Task: estimate the HSE06 hybrid DFT result for the vacancy–Nb complex (V_O–Nb_Hf) in monoclinic hafnia (space group P2_1/c, #14) (charge -1, spin 1, on the O site with 4 Hf at a mean 2.20 Å, about C1 symmetry, nucleus: Nb with 6 O at 2.12 to 2.26 Å, part of the defect and with the most spin) (remark: transition-metal guests' couplings missed their lab check; much of the isotropic part may be the PAW potential's error; the PAW potential put a test molecule's isotropic part far off; the orbital term is left out, and may be large).
Answer: A_iso(⁹³Nb) -182 MHz

Q: What does PBEsol on HSE06 geometries give for the vacancy–Nb complex (V_O–Nb_Zr) in monoclinic zirconium dioxide (space group P2_1/c, #14) (charge 0, spin 1/2, on the O site with 4 Zr at a mean 2.21 Å, about C1 symmetry, nucleus: Nb with 6 O at 2.04 to 2.26 Å, part of the defect and with the most spin) (remark: transition-metal guests' couplings missed their lab check; much of the isotropic part may be the PAW potential's error; the PAW potential put a test molecule's isotropic part far off; the orbital term is left out, and may be large)?
A: The A_iso(⁹³Nb) is -82.8 MHz.